compound & space group & method & bulk modulus [GPa] \\
\hline
GeV2O4 & No. 227 & r²SCAN+U & 190 \\
ThZr3Ir4 & No. 25 & r²SCAN & 170 \\